GdGa2 (11-20) (P6/mmm) (film thickness 6.3 Å) was studied in PBEsol, where its surface energy γ equals 1.4 J/m^2.
Within PBEsol, Al3GaSe3S2 (Cm) is found to have a formation energy from the elements of -0.7 eV per atom.
Within HSE06, a neutral iron antisite on the platinum site (FePt) (next to 6 Fe and 6 Ni) in Fe4Pt3Ni5 (Amm2) (24-atom supercell, referenced to the pure elements) (remark: doubtful: it includes the strain energy of another functional's geometry) is found to have a formation energy E_f of 1.0 eV.
Within HSE06, the neutral arsenic vacancy (VAs) (site 1 of 5) in Ga4Al2As5Sb (P1) (24 atoms/cell) is found to have a computed gap between the highest occupied and lowest unoccupied levels of 0.000 eV.
The (010) facet of scotlandite (PbSO3) (film thickness 10.6 Å) was studied in r²SCAN, where its E_vac − E_CBM equals 2.9 eV.
FeCo3Ni8 (10-10) (P-31m) (film thickness 7.4 Å) was studied in PBEsol, where its electronic DOS in a window of about ±0.2 eV centered on the Fermi energy equals 1.316 states/eV per atom, its near-E_F spin polarization equals -77.37 % and its maximum local spin moment equals 2.721 μB.
Within vdW-DF2, Rb2CdSbH (010) (P21/m) (film thickness 7.1 Å) is found to have an E_vac − E_CBM of 2.5 eV.
In experiments on CrFe2Al (L2_1, Fm-3m), the saturation moment per atom is 0.417 μB. CrFe2Al (F-43m) was studied in PBEsol (remark: doubtful), where its net magnetization equals 0.7 μB per atom.
CaC2-III (C2/m) was studied in r²SCAN+D4, where its computed largest E_g near the Fermi energy equals 2.589 eV and its computed gap between the highest occupied and lowest unoccupied levels equals 2.589 eV.
Within r²SCAN+rVV10+SOC, a neutral rhodium antisite on the molybdenum site (RhMo) in WMoRh2 (Pmm2) (32 atoms/cell) is found to have an electronic DOS in a window of about ±0.4 eV centered on the Fermi energy of 0.687 states/eV per atom.
The (001) surface of SrCa2Ir (Cmcm) (9.2 Å film) was studied in HSE06, where its electronic DOS in a window of about ±0.2 eV centered on the Fermi energy equals 0.385 states/eV per atom.
Within AM05, Ga3AlPAs3 (11-20) (P3m1) (film thickness 9.9 Å) is found to have an E_vac − E_CBM of 3.7 eV.